First-principles data

* Pd15P2 (R-3): r²SCAN interband part of Im ε(ω) at a photon energy of 3 eV 11, interband part of Im ε(ω) at a photon energy of 5 eV 5.2
* VMnNi6 (P4/mmm): r²SCAN lightness (L*) 86, CIE 1976 a* coordinate 1, b* value 0.00, CIELAB chroma C* 1
* AlAuCa (Pnma): r²SCAN Vzz(Ca) 1.89 ×10²¹ V/m², EFG asymmetry (Ca) 0.20, magnitude of CQ(Ca) 1.87 MHz, highest pure quadrupole resonance frequency of calcium 0.399 MHz, Vzz(Al) -0.87 ×10²¹ V/m², EFG asymmetry (Al) 0.78
* AgScSe2O6 (Pnma): r²SCAN electron effective mass 2.30 m₀
* Pd9NbSc2 (P4/mmm): r²SCAN plasma energy 3.21 eV, root-mean-square Fermi velocity 6.28 ×10⁵ m/s, resistivity–mean free path product (ρλ) 32.1 ×10⁻¹⁶ Ω m², lowest Drude plasma frequency 2.95 eV, maximum plasma energy ħω_p 3.33 eV, ρλ product along the best axis 29.9 ×10⁻¹⁶ Ω m²
* AlNi4La2P3 (P-4m2): r²SCAN average volume per atom 15.6 Å³ per atom
* Ni2CoMo (Cmcm): r²SCAN PDOS(EF) of molybdenum 4d orbitals per eV per atom of Mo 0.99, PDOS(EF) of cobalt 3d orbitals per eV per atom of Co 0.56, PDOS(EF) of nickel 3d orbitals per eV per atom of Ni 0.60
* Ca2MgRuO6 (C2/m): r²SCAN Vzz(Ca) -2.46 ×10²¹ V/m², EFG asymmetry (Ca) 0.44, magnitude of CQ(Ca) 2.42 MHz, highest pure quadrupole resonance frequency of calcium 0.509 MHz, Vzz(Mg) -0.29 ×10²¹ V/m², EFG asymmetry (Mg) 0.14
* ordered Cu3I0.5Br0.5O4 (Fm-3m): r²SCAN number of electrons in occupied 2p states per O atom 5.0, band center ε_2p − E_VBM of occupied O states -4.54 eV
* Ga2Pt8Cr (C2/m): r²SCAN number of electrons in occupied 4p states per Ga atom 2.2, Ga 4p-band center vs. EF (occupied states) -4.88 eV
* Ga2RaBr8 (C2/m): r2SCAN+rVV10 average Bader volume per Ra atom 33.7 Å³, average Bader volume per Ga atom 12.4 Å³, average Bader volume per Br atom 38.9 Å³
* Zn2AuY3 (P4/mmm): r²SCAN Re(ε) at 633 nm 0.36, optical dielectric constant (imaginary part, 633 nm) 15
* Ru2VHf (Fm-3m): r²SCAN reflectance at a wavelength of 450 nm 61 %, reflectance at a wavelength of 550 nm 59 %, reflectance at a wavelength of 633 nm 59 %, reflectance at a wavelength of 650 nm 59 %
* Al2GaCa (Pnma): r²SCAN Re(ε) at 633 nm 8.7, optical dielectric constant (imaginary part, 633 nm) 24
* C4H18B10N2 (C2/c): r2SCAN+rVV10 energy above the convex hull 253 meV/atom, cohesive energy Ec 4.36 eV per atom, D_calc 1.16 g/cc
* Al2Ga6Zn (P-6m2): r²SCAN plasma energy 10.59 eV, root-mean-square Fermi velocity 13.9 ×10⁵ m/s, resistivity–mean free path product (ρλ) 6.48 ×10⁻¹⁶ Ω m², lowest Drude plasma frequency 10.56 eV, maximum plasma energy ħω_p 10.66 eV, ρλ product along the best axis 6.44 ×10⁻¹⁶ Ω m²
* C16H16CuN2S4 (P21/c): r2SCAN+rVV10 n-type DOS effective mass 6.4 m₀, conduction-band effective DOS at room temperature 4.1e+20 cm^-3, energy separation to the next conduction band of the same spin 0.00 eV, energy separation to the opposite-spin conduction band minimum 1.06 eV, effective mass (holes) 27 m₀, effective hole mass for density of states calculations 7.8 m₀
* Ta2Ba2S7 (C2/m): r2SCAN+rVV10 D_calc 4.05 g/cc
* AuSc6C4 (Cmcm): r²SCAN average volume per atom 15.4 Å³ per atom
* CHKN2 (P212121): HSE calculated direct band gap 5.34 eV, calculated E_gap with SO coupling 5.34 eV
* PuNiYO6 (P-31c): r2SCAN+U electron effective mass 24.00 m₀
* NaTl2SbO6 (R3): r2SCAN shifted to the HSE06 gap refractive index at 589 nm (E ⊥ c) 2.38, nc(589 nm) 2.31
* Ru5WSi4 (P4/mmm): r²SCAN Re(ε) at 633 nm 11, optical dielectric constant (imaginary part, 633 nm) 17
* C24H22CuN4O10S2 (P-1): r2SCAN+rVV10 heat of formation -0.34 eV per atom
* VCr2Te4 (C2/m): r²SCAN D(EF) 0.33 per eV per atom
* La3Sb2S (Fddd): r2SCAN+rVV10 resistivity × MFP, worst axis 39.8 ×10⁻¹⁶ Ω m²
* Ba7Ag(BO3)6 (P-1): r²SCAN B/G ratio 2.39, vl 4.40 km s⁻¹, shear-wave speed cs 2.28 km s⁻¹, average speed of sound 2.56 km s⁻¹, Debye temperature (ΘD) 308 K, minimum lattice thermal conductivity 0.82 W m⁻¹ K⁻¹
* PuSrBr6 (R-3): r2SCAN+rVV10 electron effective mass 15.00 m₀
* Ga3AgY3Ge2 (P-62m): r²SCAN modulus of rigidity 36.2 GPa, Young's modulus 94.7 GPa, Poisson ratio 0.31, D_calc 6.59 g/cc, modulus of hydrostatic compression 81.2 GPa, A^U 0.91
* In3CuCa2 (Pmm2): r²SCAN mean Bader charge on calcium atoms 1.36 e, mean Bader charge on copper atoms -0.63 e, mean Bader charge on indium atoms -0.69 e
* AgPtPd2 (Cmmm): r²SCAN lightness (L*) 85, CIE 1976 a* coordinate 1, b* value 5, CIELAB chroma C* 5
* InRh4Nb3 (Pmma): r²SCAN interband part of Im ε(ω) at a photon energy of 0.5 eV 109, interband part of Im ε(ω) at a photon energy of 0.75 eV 77, interband part of Im ε(ω) at a photon energy of 1 eV 58, interband part of Im ε(ω) at a photon energy of 1.25 eV 43, interband part of Im ε(ω) at a photon energy of 1.5 eV 33, interband part of Im ε(ω) at a photon energy of 2 eV 27